Simulation summary

MnInGe (I4mm) by PBEsol+SOC => average DOS within approximately ±0.2 eV of the Fermi level 0.815 states/eV per atom, maximum site-projected spin moment 2.951 μB, maximum on-site orbital magnetic moment (absolute value) 0.033 μB
Ba2IrRhBi2F2 (P-4m2) by vdW-DF-cx => average DOS within approximately ±0.2 eV of the Fermi level 0.566 states/eV per atom
Sc2TiO (P6_3/mmc), +2% biaxial (0001) strain at constant perpendicular cell length by rev-vdW-DF2+U => average DOS within approximately ±0.2 eV of the Fermi level 0.812 states/eV per atom
Sc3S4 (C2/m) by TM => average DOS within approximately ±0.2 eV of the Fermi level 0.302 states/eV per atom
In3Sn4 (C2/m), keeping the Au3Sn4 lattice by OFR2 => average DOS within approximately ±0.2 eV of the Fermi level 0.433 states/eV per atom
MgTiAg4 (Cmmm), +0.75% [100] uniaxial strain by HSE06 => average DOS within approximately ±0.2 eV of the Fermi level 0.336 states/eV per atom, energy difference ΔE with respect to the unstrained lattice 0.513 meV per atom, uniaxial stress σ (positive in tension) 1.224 GPa
Ti2TaSn (P4_2/mmc), -1% equibiaxial strain in (001) by HLE17 => average DOS within approximately ±0.2 eV of the Fermi level 1.803 states/eV per atom
HfWTi3C5 (R3m), external pressure of 4 GPa by PBEsol => average DOS within approximately ±0.2 eV of the Fermi level 0.254 states/eV per atom
Sr2TiPt4Ga3 (P-4m2) by PBEsol => average DOS within approximately ±0.2 eV of the Fermi level 0.672 states/eV per atom
RuNiCu (Imm2), external pressure of 10 GPa by SCAN => average DOS within approximately ±0.2 eV of the Fermi level 1.273 states/eV per atom, average vF 2.294 10⁵ m/s
CoAg (R-3m) by PBEsol => average DOS within approximately ±0.2 eV of the Fermi level 1.143 states/eV per atom, average vF 3.182 10⁵ m/s, spin polarisation near the Fermi level -74.59 %, maximum site-projected spin moment 1.756 μB, magneto-crystalline anisotropy energy (MAE) per volume (positive values favour an easy axis) -1.163 MJ/m³, orbital moment m_orb of the most strongly magnetic element 0.094 μB
LaCoO3 (R-3c), +1% biaxial strain in the (0001) plane, other dimensions held by PBEsol => average DOS within approximately ±0.2 eV of the Fermi level 0.523 states/eV per atom, energy difference ΔE with respect to the unstrained lattice 2.787 meV per atom, average in-plane stress (σxx + σyy)/2 (tensile > 0) 4.481 GPa
D019 MoIr3, -1% equibiaxial strain in (0001) by MS2 (remark: doubtful: the average over energy may be far from the value at the Fermi level itself, and can even change the other way) => average DOS within approximately ±0.2 eV of the Fermi level 0.571 states/eV per atom
V2CSb (P6_3/mmc), keeping the Ti2CSb lattice by r²SCAN+SOC => average DOS within approximately ±0.2 eV of the Fermi level 0.856 states/eV per atom
PdNb2Se6 (C2/m), -1.5% biaxial (100) strain at constant perpendicular cell length by HSE06+D3(BJ) => average DOS within approximately ±0.2 eV of the Fermi level 0.119 states/eV per atom
Zr2Co2Ni (Immm), +1.6% biaxial strain in the (001) plane, other dimensions held by r²SCAN => average DOS within approximately ±0.2 eV of the Fermi level 1.127 states/eV per atom, energy difference ΔE with respect to the unstrained lattice 7.825 meV per atom, average in-plane stress (σxx + σyy)/2 (tensile > 0) 5.228 GPa
LuCoGa5 (P4/mmm), -1.6% [110] uniaxial strain by PBEsol => average DOS within approximately ±0.2 eV of the Fermi level 0.267 states/eV per atom, energy difference ΔE with respect to the unstrained lattice 1.880 meV per atom, uniaxial stress σ (positive in tension) -2.289 GPa
Ag2CuIn4 (C2/m) by r²SCAN => average DOS within approximately ±0.2 eV of the Fermi level 0.361 states/eV per atom
HfFe2Al (Fm-3m), +2% [110] uniaxial strain by LDA => average DOS within approximately ±0.2 eV of the Fermi level 1.169 states/eV per atom, average vF 2.044 10⁵ m/s
Mg2Ga2Sn3 (P-1) by vdW-DF-C09 => average DOS within approximately ±0.2 eV of the Fermi level 0.409 states/eV per atom
Hf3B2N (P-3m1), +2.4% uniaxial strain along [0001] by SCAN+rVV10 => average DOS within approximately ±0.2 eV of the Fermi level 0.321 states/eV per atom
MoNi3 (Pmmm) by optB88-vdW => average DOS within approximately ±0.2 eV of the Fermi level 1.108 states/eV per atom, average vF 2.763 10⁵ m/s, energy difference ΔE with respect to the Pmmn phase 86.13 meV per atom
A15 Ta3Sn by OFR2 => average DOS within approximately ±0.2 eV of the Fermi level 1.133 states/eV per atom
VCr2GaB4 (Pmmm) by PBEsol => average DOS within approximately ±0.2 eV of the Fermi level 0.472 states/eV per atom, VRH shear modulus G 156.8 GPa, isotropic Young's modulus in the Voigt–Reuss–Hill (VRH) scheme 391.4 GPa, VRH Poisson's ratio 0.248, polycrystalline longitudinal sound velocity 8.542 km/s, transverse elastic wave velocity in the polycrystal 4.942 km/s
LuWO4 (Cmmm), keeping the ScWO4 lattice by r²SCAN-L => average DOS within approximately ±0.2 eV of the Fermi level 0.251 states/eV per atom
Sc4Sb2PSe (P4/mmm), keeping the Sc4As2PSe lattice by LDA (VWN) => average DOS within approximately ±0.2 eV of the Fermi level 0.259 states/eV per atom
rock salt indium phosphide, -1.5% biaxial (001) strain at constant perpendicular cell length by r²SCAN => average DOS within approximately ±0.2 eV of the Fermi level 0.486 states/eV per atom, average vF 7.078 10⁵ m/s, energy difference ΔE with respect to the unstrained lattice 6.475 meV per atom, average in-plane stress (σxx + σyy)/2 (tensile > 0) -3.477 GPa
NbV4Co (F-43m) by PBEsol => average DOS within approximately ±0.2 eV of the Fermi level 1.252 states/eV per atom, spin polarisation near the Fermi level 4.95 %, maximum site-projected spin moment 1.219 μB
CoPt6In (P4/mmm) by PBEsol+SOC (remark: not the ground state) => average DOS within approximately ±0.2 eV of the Fermi level 1.115 states/eV per atom, maximum site-projected spin moment 2.000 μB, maximum on-site orbital magnetic moment (absolute value) 0.052 μB
Ga5N2As3 (R3m), keeping the Ga5N2P3 lattice by AM05 => average DOS within approximately ±0.2 eV of the Fermi level 0.062 states/eV per atom
HfTiS3Se (Pm) by rev-vdW-DF2 => average DOS within approximately ±0.2 eV of the Fermi level 0.090 states/eV per atom
Hf2Ti2Mn3Ir (Pmmm), +1.6% equibiaxial strain in (100) by BEEF-vdW => average DOS within approximately ±0.2 eV of the Fermi level 0.767 states/eV per atom, spin polarisation near the Fermi level -51.88 %, maximum site-projected spin moment 0.630 μB